DFT results

| Compound | Symmetry | Case | Method | Result |
|---|---|---|---|---|
| cubic strontium titanate | Pm-3m, #221 | ε_biax = -1% in the (111) plane | DFT (PBEsol) | E(ε) − E(0) 3.032 meV atom⁻¹; direction-averaged in-plane stress σip (positive for tension) -3.856 GPa |
| α-titanium aluminum carbide 312 | - | (0001)-plane biaxial strain: -3%, cell clamped out of plane | r2SCAN meta-GGA | E(ε) − E(0) 35.16 meV atom⁻¹; direction-averaged in-plane stress σip (positive for tension) -15.60 GPa |
| SiGe | Pmna, #53 | ε_biax = -2% in the (001) plane | PET-MAD-S 1.6 (machine-learned potential) | E(ε) − E(0) 7.195 meV atom⁻¹; direction-averaged in-plane stress σip (positive for tension) -2.791 GPa |
| Hf2TiGeO8 | Cm | -0.5% biaxial strain in the (001) plane | r2SCAN meta-GGA | E(ε) − E(0) 0.709 meV atom⁻¹; direction-averaged in-plane stress σip (positive for tension) -1.703 GPa |
| CdSn5O6 | Cm, #8 | +1.5% axial strain along [100] at fixed cross-section | DFT-LDA | E(ε) − E(0) 1.199 meV atom⁻¹; applied uniaxial stress (σ > 0 for tension) 1.462 GPa |
| CsRbSnI6 | F-43m, #216 | +2.25% axial strain along [111] at fixed cross-section | PBEsol+D3(BJ) | E(ε) − E(0) 1.884 meV atom⁻¹; applied uniaxial stress (σ > 0 for tension) 0.686 GPa |
| beta-quartz silica | - | +1% axial strain along [0001] at fixed cross-section | DFT (PBE) | E(ε) − E(0) 0.779 meV atom⁻¹; applied uniaxial stress (σ > 0 for tension) 1.911 GPa |
| rhombohedral barium titanate | R3m, #160 | [0001], [11-20] shear strain component = +3% | DFT (PBE) | E(ε) − E(0) 1.212 meV atom⁻¹; shear stress 0.930 GPa |